Simulation summary

Task: estimate the r2SCAN+rVV10 result for Fe2MgO6Sr3 [No. 123].
Answer: atomic volume 14 Å³/atom

Q: What does MS2 give for TiTaSnS6 [P3m1] (at 4 GPa)?
A: The DOS near EF (about ±0.2 eV) is 0.242 states/eV per atom.

Q: What does PET-OMAD-S (machine-learned potential) give for Ge2N4Sn [No. 74]?
A: The modulus of rigidity (Hill average) is 113.2 GPa, the Young's modulus (Voigt–Reuss–Hill average) is 286.0 GPa, the Hill-averaged Poisson ratio is 0.263, the Vickers hardness (empirical model) is 17.09 GPa, the longitudinal sound velocity vl (polycrystalline) is 7.155 km s⁻¹ and the shear sound speed (polycrystalline) is 4.055 km s⁻¹.

Q: What does PBE give for AlNi2Sb [No. 99] (+3% equibiaxial strain in (100), other strain components zero)?
A: The DOS near EF (about ±0.2 eV) is 0.436 states/eV per atom, the Fermi-surface average of vF is 4.758 10⁵ m/s and the mean in-plane normal stress in the tension-positive convention is 6.810 GPa.

Task: estimate the LDA result for ordered Ge1.5Si1.5N4 [No. 5] (shear strain of +4.5% between the [010] and [001] directions).
Answer: effective mass of electrons 0.44 m_0

Task: estimate the PBEsol result for NaSr2SiI [P4mm] (-2% uniaxial strain along [001]) (remark: without LO-TO splitting).
Answer: highest Γ-point phonon frequency 304 cm⁻¹

Q: What does LDA give for ordered In0.625Ga0.375Se [No. 156]?
A: The atomic volume is 26 Å³/atom.

Task: estimate the SevenNet-0 (machine-learned potential) result for N2ScY [No. 12] (+1.6% axial strain in the [100] direction).
Answer: minimum optical phonon frequency ω_min at the Γ point (imaginary modes negative) 139.4 cm⁻¹

Q: What does LDA give for GeMg2O6Ti [No. 146] (+0.5% axial strain in the [0001] direction)?
A: The average lateral strain is -0.099 %.

Task: estimate the PBE+D3(BJ) result for Al2BrClSe2 [No. 25] (ε_biax = -1.2% in the (001) plane) (remark: without LO-TO splitting).
Answer: highest Γ-point phonon frequency 391 cm⁻¹

Q: What does PBE+D3 give for AsIn3P2 [No. 156]?
A: The atomic volume is 27 Å³/atom.

Task: estimate the PBEsol result for ordered Sn0.75Si0.25 [No. 156] (-0.75% axial strain in the [0001] direction).
Answer: average lateral strain 0.149 %